formula, symmetry, case, expt., functional, remark, result
ordered Mg₀.₄Zn₀.₆O, "R3m, No. 160", "N-on-O substitution (site 2 of 5), sublattice concentration 1/15", -, PBE, "doubtful: the moment doesn't fit the electron count, so bands are partly filled on this k-mesh", net spin magnetisation per cell 0.851 μ_B; maximum local spin moment 0.296 μ_B
zinc-blende GaSb, -, "(110) face, 13.0 Å thick film", "ionisation energy 4.76 eV (single crystal, (110) face, photoelectric threshold)", PBEsol, -, valence band maximum below the vacuum level 4.48 eV
diamond cubic Si, -, -, band gap 1.12 eV (diamond structure), SCAN, -, theoretical E_gap 0.82 eV
half-Heusler CoZrSb, -, "(110) face, 8.6 Å thick film", -, MACE-MPA-0 (machine-learned potential), -, specific surface energy 1.53 J/m²
wurtzite CdTe, P63mc, "(10-10) surface, 4.0 Å film", CdTe (phase not stated): ionisation energy 5.78 eV (photothreshold), LDA, -, valence band maximum below the vacuum level 5.64 eV
ZrHfCd₂O₆, "R3, No. 146", -, -, PBE, doubtful: it includes the strain energy of another functional's geometry, formation energy per atom -2.45 eV/atom
wurtzite ZnSe, -, with +2% equibiaxial strain applied parallel to (0001), "unstrained ZnSe (wurtzite, P63mc): a = 3.98, c = 6.53 Å", PBE, -, cell parameter a 4.131 Å; c-axis length 6.560 Å
ZnGaInO₄, "R3m, No. 160", "(112̄0) face, 6.7 Å thick film", -, MACE-MPA-0+D3(BJ) (machine-learned potential), -, specific surface energy 1.27 J/m²
MoPBr, "P6₃mc, No. 186", "2D sheet, layer count 1", -, PBE+D3(BJ), -, energy of cleavage 0.97 J/m²
VTaO₅, "P2₁/m, No. 11", "2D sheet, layer count 1", -, HSE06, -, theoretical E_gap 3.42 eV
BiSbSe₂Te, "Cm, No. 8", "P-on-Se substitution (site 1 of 4), sublattice concentration 1/12", -, rev-vdW-DF2, -, energy of substitution 1.33 eV
hP12-WB2, P63/mmc, "Ta substituting for W, 8.33% Ta", -, r²SCAN, -, cell parameter a 3.016 Å; c-axis length 14.01 Å; average bond length at the dopant site (10 nearest neighbors) 2.360 Å; lattice volume change on a per-atom basis 0.498 %
HfSeTe, -, "neutral Te-site vacancy in a sheet, +4.8% in-plane biaxial strain, 36-atom supercell, referenced to the pure elements", -, PET-MAD-S 1.6 (machine-learned potential), -, formation energy E_f 1.75 eV
VHf₂NbO₈, "C222, No. 21", -, -, MACE-MPA-0 (machine-learned potential), -, Debye characteristic temperature from elastic data 345.5 K
InZnScO₄, "R3m, No. 160", "neutral Zn-on-In antisite defect, supercell size: 28 atoms", -, PBEsol, -, net spin magnetisation per cell 0.950 μ_B; maximum local spin moment 0.104 μ_B
Sn₄RbCsCl₅Br₅, "P1, No. 1", -, -, PBE, -, mean atomic volume 34.8 Å3/atom
Ge5SiAsP5, Cm, -, -, PBE+D3(BJ), -, hole effective mass (harmonic mean over directions) 0.272 mₑ; VRH shear modulus G 35.48 GPa; Hill-averaged Young's modulus 83.35 GPa; isotropic Poisson ratio (VRH) 0.174
zinc-blende CdS, F-43m, -, "band gap 2.4 eV (zincblende, 300 K, direct)", LDA, -, theoretical Eg^dir 0.740 eV
delta-Ni₂Si, -, "(100) face, 7.4 Å thick film", -, PBEsol, -, average nearest-neighbor distance 2.287 Å; slab thickness between the outermost nuclei 6.517 Å; minimum nearest-neighbour distance 2.246 Å
NiAs-type CrSb, P63/mmc, "(11-20) surface, 8.0 Å film", -, PBE, -, E_vac − EF 4.59 eV
BiTlSe₂, "R3̄m, No. 166", "neutral Tl-site vacancy, relative to the pure elements, supercell of 28 atoms", -, PET-OMat-S (machine-learned potential), -, formation energy E_f 0.95 eV
CrCuS₂, "R3m, No. 160", "Ni-on-Cr substitution, sublattice concentration 1/7", -, PBE, -, theoretical energy separation between the highest filled and lowest empty states 0.000 eV
WSSe, "P3̄m1, No. 164", "2D sheet, 4 ML", -, PBE+D3(BJ), -, energy of cleavage 0.63 J/m²
CrScC₂, "P6₃/mmc, No. 194", "(112̄0) face, 6.5 Å thick film", -, MACE-MPA-0 (machine-learned potential), -, specific surface energy 2.37 J/m²